Computed values

Crystal  Space group  Theory  Result
InV2O6  C2/m  HSE06  volume 11.5 Å³ per atom
IrAl3(10-10)  P63/mmc  RPBE  adsorption energy of CO by RPBE -0.21 eV